DFT results

Calculations on one impact of a neutral 12 eV He atom on bare Si(100)-p(2×2) surface with asymmetric dimers (incident along the normal, aimed at a point 0.1 Å from the middle of the widest gap between the top atoms, on a line that passes 2.00 Å from Si 1.4 Å below the top and 0.10 Å from Si 2.7 Å below the top, slab at 0 K, depths below the host's highest atom, negative above it) with r²SCAN molecular dynamics (remark: one trajectory, not a mean) yield a depth of the projectile (at 19.4 fs) of 1.15 Å, a depth of the projectile (at 23 fs) of 0.57 Å, a depth of the projectile (at 26.4 fs) of 0.00 Å, a depth of the projectile (at 29.8 fs) of -0.58 Å, a depth of the projectile (at 33.2 fs) of -1.15 Å and a depth of the projectile (at 36.5 fs) of -1.73 Å.
With RPBE//rev-vdW-DF2, we obtain for ligand dissociation (Al(N(CH₃)₂)3I* → Al(N(CH₃)₂)2I* + N(CH₃)₂*) on the Al termination of Al₃Ta(110) (remark: the barrier may be too low, as DFT didn't follow the whole path) an activation barrier from the adsorbed reactant of 0.27 eV.
With transition-state theory on r²SCAN+rVV10, we obtain for the reaction O-H* + HfCp2Me2 → O-Hf(C5H5)2Me* + CH4 (HfCp2Me2 = bis(cyclopentadienyl)dimethylhafnium) at a full inhibitor layer of bis(dimethylamino)dimethylsilane (bound by SiMe2(NMe2)2 + H* → SiC4H12N* + C2H7N; 2.1 per nm²) on amorphous SiO₂ with 4.1 OH/nm² (at a gas pressure of 10 Pa, in a 1.45 nm² simulation cell) (remark: not checked against measurements; one patch of a glass that a learned potential made; the slab has a lower form; with estimated vibrations) a Arrhenius activation energy of the reaction from the adsorbed state (250 °C) of 1.45 eV, a log10 of the prefactor of the reaction from the adsorbed state in s⁻¹ (250 °C) of 11.4, a log10 of the rate constant of the reaction from the adsorbed state in s⁻¹ (250 °C) of -2.6, a log10 of the reverse rate constant in s⁻¹ (250 °C) of -6.2 and a log10 of the reaction probability per collision (250 °C) of -13.4.
With r²SCAN with semicore states, we obtain for an In atom (bonded to 6 O at 2.07 to 2.29 Å) in amorphous oxide with a metal composition of In:Ga:Zn = 3:1:1 (sample 1, generated by quenching, no defect introduced) (remark: such values missed their lab check, which had only other elements; a learned potential made the glass) a quadrupole coupling C_Q of ¹¹⁵In of 142 MHz.
With r²SCAN+rVV10, we obtain for ZrO₂ in the monoclinic P21/c phase (in-plane lattice fixed to the polar phase's (111) plane at 0% biaxial strain, most stable orientation of this phase) (remark: not checked against measurements; the monoclinic phase is strongly distorted) an energy relative to the polar Pca21 film of 45.9 meV per formula unit.
Calculations on off-center Cl on Hf's site in AlHf (Cmcm) with DFT (PBEsol) (remark: not checked against measurements) yield a formation energy relative to that of Cl's most stable site (extreme Hf-rich limit, where a native defect costs no energy) of 2.54 eV, a formation energy relative to that of Cl's most stable site (extreme Al-rich limit, where a native defect costs no energy) of 0.22 eV and a formation energy relative to that of Cl's most stable site (chemical potentials midway between their two extremes) of 1.38 eV.
With DFT (PBEsol), we obtain for the band of the Mo-O stretch of O bonded to two Hf and Mo (one mode per cell) at the reacting site after the step MoO2Cl2 → MoO2Cl* + Cl* on clean (1̄11) surface of HfO₂ in the monoclinic phase (cell covering 1.3 square nanometres) (remark: not checked against measurements; the product may have lower forms; rough, from few k-points) an infrared intensity (per cell, summed over both in-plane directions) of 520 km/mol.
With rev-vdW-DF2//r²SCAN+rVV10, we obtain for the reaction Ru(tmm)(CO)3 → Ru(tmm)(CO)2* + CO (Ru(tmm)(CO)3 = tricarbonyl(trimethylenemethane)ruthenium) at a full inhibitor layer of bis(dimethylamino)dimethylsilane (bound by SiMe2(NMe2)2 + H* → SiC4H12N* + C2H7N; 1.8 per nm²) on amorphous Al₂O₃ with 7.2 OH/nm² (cell footprint 1.11 nm²) (remark: not checked against measurements; from a constrained structure, not a true saddle; one patch of a glass that a learned potential made; the slab has a lower form) a transition-state energy (relative to the separated reactants) of 2.11 eV, an activation barrier (from the adsorbed state) of 2.60 eV and a shift of the transition-state energy by the inhibitor (inhibited less uninhibited surface, each at its best site) of 1.23 eV.
With RPBE//r²SCAN+rVV10, we obtain for the reaction Co* + CO(g) → Co(CO)* at a top Co atom (originally bonded to 5 Cl) on CoCl₂ surface with (101̄4) orientation (simulation cell with a 1.49 nm² cross-section parallel to the surface) (remark: not checked against measurements; another spin state is close in energy) a reaction energy of the ligand's uptake of -0.29 eV.
With r²SCAN+rVV10, we obtain for layered hexagonal (held flat) AlN with Mg on 4.17% of the cation sites and Sn on 4.17% of the cation sites (stress-free, one quasi-random Al44Mg2Sn2N48 cell) (remark: not checked against measurements) a lattice constant a of 3.315 Å and a lattice constant c of 4.186 Å.
Calculations on the reaction SiH4(g) → SiH3* + H* (dissociative adsorption; SiH3 goes to the Ge rest atom and H to the Ge adatom) at an adatom and the nearest rest atom (bare Ge and bare Ge) on bare Ge(111)-(2×2) surface with adatoms (cell cross-section 1.66 nm² parallel to the surface) with r²SCAN+rVV10 yield a zero-point correction to the activation barrier (from the adsorbed state) of -0.05 eV, a zero-point correction to the transition-state energy (relative to the separated reactants) of -0.03 eV, a zero-point correction to the adsorption energy before reaction of 0.02 eV and a zero-point correction to the reaction energy (from the separated reactants to the product) of 0.02 eV.
With r²SCAN+rVV10, we obtain for the band of the symmetric Hf-Cl stretch of Cl bonded to Hf (one mode per cell) at the reacting site after the step C-H* + HfCl4 → C-HfCl3* + HCl on H-terminated diamond(111) (one H per surface C atom) (cell covering 0.9 square nanometres) (remark: not checked against measurements; the product may have lower forms; less sure, as it couples to atoms that were held) an infrared intensity (per cell, field normal to the surface) of 18 km/mol.
With r²SCAN+rVV10, we obtain for P21/c monoclinic ZrO₂ with 6.25% Al and 3.12% Ce cation-site substitution and 1.56% compensating O-site vacancies (σ = 0, single SQS configuration, Zr₂₉Al₂CeO₆₃) (remark: not checked against measurements) a theoretical band gap (counting any defect levels) of 2.32 eV.
Calculations on Br on the O site in MgO (defects of charge +1 at 1 × 10²⁰ cm⁻³, no scattering by free electrons or holes) with PBEsol (partly with r²SCAN force constants) + T-matrix and Boltzmann transport (remark: the same calculation in r2SCAN missed its lab check on dopants that give free carriers; the defect's scattering is probably a little low) yield a lattice thermal conductivity at 300 K (free paths limited by boundaries to 20 nm) of 15.2 W/(m K), a lattice thermal conductivity at 300 K (free paths limited by boundaries to 100 nm) of 22.7 W/(m K) and a lattice thermal conductivity at 300 K (free paths limited by boundaries to 1000 nm) of 30.0 W/(m K).
With DFT (r2SCAN), we obtain for H at an interstitial site neighboring a Si-site vacancy in 4H-SiC (4H polytype, charge -1, C3v symmetry, local vibrational mode: the 3rd highest of 3, mostly of atoms other than the defect's H, in a phonon gap) (remark: its lab check passed, but had no case like this; the ground state's spin is unsure) an isotope shift of the harmonic wavenumber (D in place of the defect's H) of -7.7 cm-1, a harmonic H/D wavenumber ratio (D in place of the defect's H) of 1.012 and an isotope shift of the harmonic wavenumber (¹³C in place of ¹²C at a C 1.10 Å from the defect's H) of -8.2 cm-1.
Calculations on gaseous SiMe3 (name: trimethylsilyl radical) with ωB97M-V//ωB97X-D3(BJ) yield a change in the cation's energy on relaxing from the neutral's geometry of -1.04 eV and a change in the anion's energy on relaxing from the neutral's geometry of -0.56 eV.
With ωB97M-V//ωB97X-D3(BJ), we obtain for the gas-phase dissociation SnCl2(OtBu)⁺ → SnCl2 + OtBu⁺ (rearranged) (remark: not checked against measurements; the ion is at best metastable) a dissociation energy at 0 K of -0.76 eV.
Calculations on one Cs atom on free-standing monolayer 1H-MoS2 with two neighbouring empty S columns (where it lands, in a periodic sheet of 77 atoms) with r²SCAN+rVV10 yield a highest filled level relative to the vacuum (on the atom's side) of -4.68 eV and a lowest empty level relative to the vacuum (on the atom's side) of -4.08 eV.
Calculations on an isolated pair of neutral Kr and Sr atoms (lowest electronic state found, positive if the Sr end is positive) with scalar-relativistic r²SCAN yield a dipole moment (0.3 Å apart) of -0.86 D, a dipole moment (0.35 Å apart) of -2.29 D, a dipole moment (0.4 Å apart) of 0.38 D, a dipole moment (0.45 Å apart) of 0.22 D, a dipole moment (0.5 Å apart) of 0.98 D and a dipole moment (0.6 Å apart) of 0.76 D.
With DFT (PBEsol), we obtain for Ni_5 cluster on the clean distorted cubic TaN(100) surface (putative global minimum, unreacted with the surface) (remark: the same calculation in r2SCAN+rVV10 missed its lab check; a soft, vacancy-free slab, unlike the real crystal) a binding energy per atom against isolated adatoms (positive if bound) of 0.62 eV, an energy to detach one atom as an isolated adatom of 0.90 eV, an energy per atom relative to the bulk metal of 0.87 eV, a binding energy per atom against free atoms (positive if bound) of 4.59 eV and an energy to split into adsorbed clusters of 3 and 2 atoms of 0.79 eV.
Calculations on a Zn atom (bonded to 4 O; 3.84 Å from the defect) at an O vacancy holding one H (charge +1; as H on metal; the missing O was bonded to 1 In and 2 Zn; nearest metals Zn at 1.9 Å, In at 2.0 Å, Zn at 2.0 Å, In at 3.2 Å and Zn at 3.3 Å) in amorphous In-Zn oxide (In:Zn = 1:2) with LAK on r²SCAN geometries (remark: such values missed their lab check; a learned potential made the glass) yield a quadrupole coupling C_Q of ⁶⁷Zn of 21.0 MHz.
Calculations on the bond scission of adsorbed SiHOH that gives OH* and SiH* on the Si-terminated (110) surface of Mo₃Si with optB88-vdW//rev-vdW-DF2 (remark: the same calculation in rev-vdW-DF2 missed its lab check) yield an activation barrier from the adsorbed reactant of 0.46 eV.
Calculations on the reaction Ru(dmbd)(CO)3 → Ru(dmbd)(CO)3* (between the inhibitors; Ru(dmbd)(CO)3 = tricarbonyl(2,3-dimethylbutadiene)ruthenium) at a full inhibitor layer of (dimethylamino)trimethylsilane (bound by SiMe3(NMe2) → SiC5H14N* + ½ H2; 1.9 per nm²) on clean Ru(0001) (at a gas pressure of 10 Pa, in a 1.57 nm² simulation cell) with transition-state theory on optB88-vdW//r²SCAN+rVV10 (remark: not checked against measurements; from a constrained structure, not a true saddle; the inhibitors move aside, over an unknown barrier; the top may be a constrained point on the way into the layer; with estimated vibrations) yield a log10 of the rate constant of the reaction from the adsorbed state in s⁻¹ (250 °C) of 1.3.
Calculations on an O atom (neighbours Ga at 1.85 Å (which has 4 O), Ga at 1.90 Å (3 O), Ga at 1.90 Å (4 O); 2.47 Å from the defect) at an O vacancy holding one H (charge +1; as H on metal; the missing O was bonded to 3 Ga; nearest metals Ga at 1.8 Å, Ga at 2.0 Å, Ga at 2.3 Å, Ga at 3.3 Å and Zn at 3.4 Å) in amorphous Ga-Zn oxide (Ga:Zn = 2:1) with LAK ΔSCF on r²SCAN geometries (remark: not checked against measurements; a learned potential made the glass; without the cell's charged background, about 0.2 eV higher per unit of positive charge) yield a core-level O 1s binding-energy shift (relative to its element's mean in the defect-free film) of 1.19 eV.